EAM (force field) predicts that NiAgCu3 in Imm2 (+3% biaxial strain in the (001) plane, other dimensions held) (remark: without LO-TO splitting) has a highest Γ-point phonon frequency of 229 cm-1.
PBEsol gives Ba2TiMnSe6 in P-3m1, no. 164 (+0.75% equibiaxial strain in (0001)) (remark: not the ground state; without LO-TO splitting) a highest Γ-point phonon frequency of 290 cm-1.
PBEsol predicts that Ta3Co4Rh in Cmmm, no. 65 has a cell volume per atom of 13.2 Å3/atom.
r2SCAN+SOC gives NiAs-type ScTe in P6_3/mmc, no. 194 a cell volume per atom of 25.7 Å3/atom.